DFT results

crystal; space group; system; method; remark; result
Si-I; -; (H_i–Vac_Si) defect complex, charge 0, spin 1/2, about Cs symmetry, nucleus: Si with 4 Si at 2.36 Å, 5.9 Å from the atom with the most spin, mean of 2 alike; DD-PBE0 on HSE06 geometries; -; Voronoi atomic spin population ρ 0.017 electrons
4H-SiC; -; (H_i–Al_Si) defect complex, 4H polytype, charge -1, spin 1/2, on the quasi-cubic site of Si, about Cs symmetry, nucleus: Si with 4 C at 1.89 to 1.91 Å and 1 H at 2.02 Å, 2.02 Å from the atom with the most spin; HSE06; this charge is never the stable one; "Voronoi atomic spin population ρ 0.015 electrons; site-projected net spin of s character (PAW sphere) 0.003 electrons; PAW-sphere p spin population of the atom -0.004 electrons; atomic d spin population ρd (PAW sphere) 0.011 electrons"
α-quartz SiO2; P3_221; (O_i–O_i) defect complex, charge +1, spin 1/2, about C2 symmetry, nucleus: Si with 4 O at 1.60 to 1.62 Å, 3.59 Å from the atom with the most spin, mean of 2 alike; r2SCAN on HSE06 geometries; -; Voronoi atomic spin population ρ 0.000 electrons
monoclinic HfO2; -; point defect C_i, charge +1, spin 1/2, about C1 symmetry, nucleus: Hf with 7 O at 2.04 to 2.32 Å, 3.35 Å from the atom with the most spin; HSE06; -; "Voronoi atomic spin population ρ 0.010 electrons; PAW-sphere p spin population of the atom 0.001 electrons; atomic d spin population ρd (PAW sphere) 0.008 electrons"
beta-Si3N4; P63/m; Al on Si's site next to C on N's site, charge +1, spin 1/2, on the N site with 3 Si at a mean 1.73 Å, about C1 symmetry, nucleus: Si with 3 N at 1.71 to 1.73 Å and 1 C at 1.93 Å, 1.93 Å from the atom with the most spin, the lower in isotropic coupling's size of 2 such; r2SCAN on HSE06 geometries; -; Voronoi atomic spin population ρ 0.005 electrons